{"formula": "CoCu2I4", "sg": "P-42m", "case": "transition: Néel", "xc": "r2SCAN+U+rVV10 fit to orders, Monte Carlo", "Néel point from a spin-model fit to magnetic orders [K]": 9}